Calculated properties

According to PBEsol, Fe3Co3Mg2C2 in P4mm has a cell volume per atom of 11 Å³/atom.
At the MACE-MPA-0 (machine-learned potential) level, RuCoNi2Si8 in R-3m shows a cell volume per atom of 14 Å³/atom.
According to r2SCAN, TaNb3O8 in Cmmm has an electronic DOS in a window of about ±0.4 eV centered on the Fermi energy of 0.343 states/eV per atom.
At the vdW-DF-cx level, Cd5Zn3SSe7 in R3m shows a cell volume per atom of 26 Å³/atom.